Hf4Ir3RhCo4Ga4 in P-43m by r²SCAN (remark: doubtful: it includes the strain energy of another functional's geometry) => energy of mixing from HfRhCoGa and HfIrCoGa in the F-43m structure -1.158 meV/atom